DFT results

| formula | symmetry | theory | result |
|---|---|---|---|
| Rb<sub>5</sub>NbS<sub>4</sub>Cl<sub>2</sub> | #38 | r²SCAN + SOC | spin splitting of the valence band 2 meV; spin-orbit-induced spin splitting in the conduction band 0.00 meV |
| Y<sub>2</sub>Cu<sub>3</sub>Ga | #69 | DFT (r2SCAN) | formation energy -0.37 eV per atom |